Compound & Space group & Case & Theory & Electron affinity [eV] \\
\hline
Bi3AsSe3 & P21/m & (010) surface, 10.5 Å film & optB86b-vdW & 4.64 \\